First-principles data

With HSE, we obtain for ZnBeTe2 (space group P-4m2) a calculated direct gap Eg^dir of 2.83 eV, a calculated energy gap including spin-orbit interaction of 2.15 eV, a density of 5.36 g/cc and an energy above the convex hull of competing phases of 26 meV per atom.
With HSE, we obtain for Al2Hf2O7 (space group Fd-3m) a calculated direct gap Eg^dir of 4.78 eV.
With HSE, we obtain for monoclinic GaKSe4Zr (space group C2/m, #12) a calculated direct gap Eg^dir of 1.08 eV and a density of 4.16 g/cc.
With HSE, we obtain for monoclinic Al3Te6Y (space group P2/m, #10) a calculated direct gap Eg^dir of 1.57 eV and a calculated energy gap including spin-orbit interaction of 1.34 eV.
Calculations on SbO2(NO3) (space group P21/c) with HSE yield a calculated direct gap Eg^dir of 3.88 eV and a calculated energy gap including spin-orbit interaction of 3.88 eV.
Calculations on orthorhombic Li2O5Si2 (space group Pbcm, #57) with HSE yield a calculated direct gap Eg^dir of 7.25 eV.
Calculations on triclinic S5SbSe (space group P1, #1) with HSE yield a calculated direct gap Eg^dir of 2.41 eV and a calculated energy gap including spin-orbit interaction of 2.35 eV.
Calculations on hexagonal O26P6Sr10 (space group P-6, #174) with HSE yield a calculated direct gap Eg^dir of 4.22 eV and a calculated energy gap including spin-orbit interaction of 4.19 eV.
With HSE, we obtain for tetragonal GeNiP4Si2 (space group I-4, #82) a calculated direct gap Eg^dir of 0.97 eV and a density of 3.65 g/cc.
With HSE, we obtain for orthorhombic HfO6SmTa (space group P212121, #19) (remark: 4f levels left out) a calculated direct gap Eg^dir of 5.86 eV.
With HSEsol, we obtain for orthorhombic O4PbPd3 (space group Imma, #74) a calculated direct gap Eg^dir of 1.09 eV, a calculated energy gap including spin-orbit interaction of 1.00 eV, a density of 9.31 g/cc and an energy above the convex hull of competing phases of 23 meV per atom.
With r²SCAN, we obtain for orthorhombic CdNa2Se4Si (space group Pmn21, #31) a calculated direct gap Eg^dir of 1.81 eV.